Calculated properties

compound & system & theory & remark & result \\
\hline
c-indium(III) oxide & molybdenum–vacancy complex (MoIn–VIn), on the In site with 6 O neighbours at a mean 2.19 Å and the In site with 6 O neighbours at a mean 2.19 Å, net spin 1 μB at charge +3 and 0 μB at charge +2 & r2SCAN & one charge is never the lowest (negative U); a lower electronic state was found; such barriers missed their lab check, and real ones can be far lower & electron capture barrier E_b (classical, CCD, initial charge state q = +3) 0.00 eV \\
Pca2₁ HfO2 with 3.12% Be on cation sites, compensated by vacancies on 1.56% of O sites & clamped to the polar phase's (111) plane at 0% biaxial strain, in its own lowest orientation, one quasi-random Hf31BeO63 cell & PBEsol & not checked against measurements & total energy relative to the ferroelectric orthorhombic (Pca2_1) film 0.0 meV per formula unit \\
amorphous In-Ga-Zn-O (In:Ga:Zn = 3:1:2) & O atom (bonded to 2 In and 2 Zn; 3.67 Å from the defect) at interstitial H (charge -1; as a hydroxyl; nearest metals Zn at 2.6 Å, In at 2.8 Å, Ga at 2.8 Å, In at 2.8 Å and Zn at 2.9 Å) & LAK on r2SCAN geometries & such values missed their lab check; a learned potential made the glass; it may ionize in a larger cell; metals trap two of the electrons, and in HSE06 such forms are almost never as stable as charge +1 & NQCC C_Q for ¹⁷O -1.36 MHz \\
the gas-phase addition MoO2Br2 + SiH3N(CH3)2 → MoO(N(CH3)2)(SiH3O)Br2 & - & PBE0-D3(BJ)//ωB97X-D3(BJ) & not checked against measurements & enthalpic barrier at 298 K from infinitely separated reactants along the singlet reaction path 9.1 kJ/mol \\
V_O near the HfO2/GaAs(001) interface (Ga-terminated GaAs) & 0.1 Å into the GaAs from interface 1, the upper cation-terminated (001) face of GaAs against HfO2, total charge 0, reaction: the O vacancy + H2 → 2 H on its cations & HSE06 & one path at one site in one model; not checked against measurements & initial-state energy relative to the isolated neutral site and gas-phase H2 0.44 eV; saddle-point energy relative to the neutral site and H2 at infinite separation 1.95 eV \\
gas-phase dissociative ionization e⁻ + In(NH2)(NHtBu)2 → In(NH2)(NHtBu)⁺ + NHtBu + 2 e⁻ & - & r2SCAN-D4//ωB97X-D3(BJ) & not checked against measurements & thermochemical threshold at 0 K 8.81 eV \\
Ge DB backed by three Ge atoms near the Ge(110)/GeO2 interface & 0.7 Å into the Ge from interface 2, Fermi level at the VBM of Ge, against H2 molecules & r2SCAN & one site in one model; not checked against measurements & defect formation energy from the H-passivated site, charge state +1 1.10 eV; defect formation energy from the H-passivated site, charge state 0 0.71 eV; defect formation energy from the H-passivated site, charge state -1 0.67 eV \\
an extra Co atom in amorphous Zn2SiO4 & charge +1, mean over cells' lowest sites & r2SCAN & this method missed its lab check; a learned potential made the glass; charge or spin leaves the guest in some cells & shortest Co–X distance (X = any atom) 1.94 Å \\
reaction Ru(CH2CHCH2)2(cod)* → Ru(CH2CHCH2)(CH2CHCH)(cod)* + H* on Ru(0001) precovered with 7.5 NH per nm² & 1.59 nm² cell, cod: 1,5-cyclooctadiene & harmonic transition-state theory on RPBE//rev-vdW-DF2 & the layer has a lower arrangement that the search missed; may be too fast, as any rise to the separated fragments isn't counted; the reactant is unbound in this method, so this means little & log10(k_f/s⁻¹) at 200 °C 2.2; log10(k_f/s⁻¹) at 300 °C 4.0; log10(k_f/s⁻¹) at 400 °C 5.3 \\
reaction Pt(CH3)3(Cp)* → Pt(CH2)(CH3)2(Cp)* + H* on Si-terminated PtSi(011) (axes b < a < c) precovered with 17.7 Pt per nm² & 1.58 nm² cell & harmonic transition-state theory on RPBE//rev-vdW-DF2 & an adsorbed state may be short-lived; the barrier may be far too high, as the path may not begin at the reactant's lowest pose; may be too fast, as any rise to the separated fragments isn't counted & log10(k_f/s⁻¹) at 200 °C 7.8; log10(k_f/s⁻¹) at 300 °C 8.8; log10(k_f/s⁻¹) at 400 °C 9.5 \\
fourth transition state in the aqueous cleavage of the Si-N bond of Si(NH2)(OH)2-N(SiH3)2 (a cluster model of silicon nitride) by HO2⁻ (keeping its O-O bond) & 3 further explicit waters, etchant at 1 mol/L, associative path; at this point: H transfer & ωB97M-V/SMD//B3LYP-D4 & - & Si(central)–N(leaving) Wiberg index 0.41; IAO-derived charge of the silicon center 1.76 e; IAO atomic charge on the departing N atom -1.17 e \\
cyclo[CH2CH2CH2CH2CH2CH]* + * → cyclo[CH2CH2CH2CH2CHCH]* + H* on Mo/Si-terminated MoSi2(110) of the tetragonal polymorph & - & rev-vdW-DF2 & the barrier may be too low, as DFT didn't follow the whole path & stretched C-H bond length in the TS geometry (bond breaking) 1.66 Å; modulus of the imaginary harmonic frequency of the transition structure on a rigid slab 422 cm^-1; total net Bader charge of the adsorbed species in the TS geometry -0.45 e; ZPE difference between transition state and initial state -0.12 eV \\
amorphous In-Ga-Zn-O (In:Ga:Zn = 3:1:1) & O atom (neighbours Ga at 1.86 Å (which has 4 O), Ga at 1.91 Å (3 O), In at 2.07 Å (5 O); 2.64 Å from the defect) at an O vacancy with one H 2.4 Å away (charge 0; as H on metal; the missing O was bonded to 3 In and 1 Ga; the metals nearest to the vacant site are Ga at 1.6 Å, In at 2.3 Å, In at 2.5 Å, In at 3.6 Å and Ga at 3.8 Å) & HSE06 on r2SCAN geometries & not checked against measurements; a learned potential made the glass; it may ionize in a larger cell; this form is never the stable one in HSE06 & ¹⁷O a_iso -134 MHz; ¹⁷O hyperfine tensor eigenvalue closest to zero -124 MHz; ¹⁷O hyperfine tensor eigenvalue of second-largest magnitude -124 MHz; principal value of A(¹⁷O) with the largest magnitude -153 MHz \\
a 5-atom Sn cluster on Rh(111) & lowest form found, unreacted with the surface & RPBE & the same calculation in r2SCAN+rVV10 missed its lab check; the program warned about an electronic state & energy released per atom when isolated adatoms aggregate into the cluster (positive if exothermic) 0.04 eV; detachment energy of one atom to an isolated adatom 0.02 eV; E_b/n relative to isolated gas-phase atoms (positive = bound) 4.11 eV; E_frag (3 + 2 atoms, fragments adsorbed) -0.01 eV \\
bare InAs(110) & Ti atom (in Cl3Ti; bonded to 3 Cl, and to As of the surface) of the adsorbed product of the step TiCl4 → TiCl3* + Cl*, coverage 0.64 per nm² & HSE06 ΔSCF on r2SCAN+rVV10 geometries & its lab check passed, but had no case like this; its calibration, in a metal, may not carry over; the product may have lower forms; less sure, as electrons probably drifted into a level that the hole pulls down; less sure for a transition metal in a compound & binding energy E_b of the titanium 2p3/2 level with respect to the vacuum level of the surface without adsorbates (calibrated to one measured line) 461.14 eV \\
bare ZrN(100) following fluorine adsorption, 9.5 × 10¹⁴ cm⁻² F added & removal of one surface atom as ZrF(g), 0.84 nm² cell & r2SCAN+rVV10 & not checked against measurements; a rebuilt layer, which a real surface needn't reach; an upper bound; its electronic state is in doubt & E_removal (easiest site found, any ligands from the surface) 7.95 eV \\